Simulation summary

1. ordered Hf<sub>1.5</sub>Ti<sub>0.5</sub>Cu (#38): PBEsol formation enthalpy -0.14 eV/atom
2. Hf<sub>3</sub>P<sub>4</sub> (#12): PET-MAD-S 1.6 (machine-learned potential) formation enthalpy -1.18 eV/atom
3. Cs<sub>2</sub>NaCoC<sub>6</sub>N<sub>6</sub> (#225): rSCAN formation enthalpy -0.28 eV/atom
4. Pt<sub>2</sub>Ag<sub>3</sub> (#139): SevenNet-0 (machine-learned potential) formation enthalpy 0.02 eV/atom
5. Rh3Sn4 (R-3m): HSE06 formation enthalpy -0.50 eV/atom
6. C<sub>10</sub>H<sub>7</sub>I<sub>2</sub>NO<sub>3</sub>S (#2): LDA (remark: doubtful: it includes the strain energy of another functional's geometry) formation enthalpy -0.28 eV/atom
7. ordered Li<sub>0.5</sub>K<sub>0.5</sub>PbCl<sub>3</sub> (#146): LDA formation enthalpy -1.58 eV/atom
8. C49 HfGe<sub>2</sub>: r2SCAN formation enthalpy -0.48 eV/atom
9. Zr<sub>4</sub>O<sub>4</sub>TeS<sub>3</sub> (#107): LDA (remark: doubtful: it includes the strain energy of another functional's geometry) formation enthalpy -2.65 eV/atom
10. AlGaB4 (C2/m): SevenNet-l3i5 (machine-learned potential) formation enthalpy 0.16 eV/atom
11. LaMn<sub>2</sub>Sn<sub>2</sub> (#139): PBEsol formation enthalpy -0.22 eV/atom
12. Ba<sub>8</sub>Te<sub>3</sub>SeH<sub>8</sub> (#12): PET-OMat-S (machine-learned potential) formation enthalpy -1.03 eV/atom
13. CdGeIn2O5 (P3m1): rev-vdW-DF2 formation enthalpy -1.30 eV/atom
14. ordered Cd<sub>0.6</sub>Zn<sub>0.4</sub>S<sub>0.2</sub>Te<sub>0.8</sub> (#160): r²SCAN+rVV10 formation enthalpy -0.51 eV/atom
15. LiZrIrSi (#216): MACE-MPA-0+D3(BJ) (machine-learned potential) formation enthalpy -0.85 eV/atom
16. Ir<sub>2</sub>PtAl<sub>3</sub> (#123): SevenNet-l3i5 (machine-learned potential) formation enthalpy -0.97 eV/atom
17. Cu<sub>2</sub>Li<sub>2</sub>MoO<sub>4</sub> (#12): HSE06 (remark: doubtful: it includes the strain energy of another functional's geometry) formation enthalpy -1.20 eV/atom
18. Mg<sub>3</sub>VNi<sub>4</sub> (#166): SevenNet-0 (machine-learned potential) formation enthalpy -0.13 eV/atom
19. KAgO<sub>2</sub> (#47): SevenNet-l3i5 (machine-learned potential) formation enthalpy -0.67 eV/atom
20. Mo3GaC2 (P63/mmc): r2SCAN formation enthalpy -0.06 eV/atom
21. Sr<sub>2</sub>PtAg (#160): optB86b-vdW (remark: doubtful: it includes the strain energy of another functional's geometry) formation enthalpy -0.43 eV/atom
22. CsRbAs2O5 (P1): WC (remark: doubtful: it includes the strain energy of another functional's geometry) formation enthalpy -1.58 eV/atom
23. Mo<sub>3</sub>Ru<sub>3</sub>AgAl (#25): r²SCAN+SOC formation enthalpy 0.17 eV/atom
24. Pb<sub>2</sub>TcO<sub>4</sub> (#139): LDA formation enthalpy -1.46 eV/atom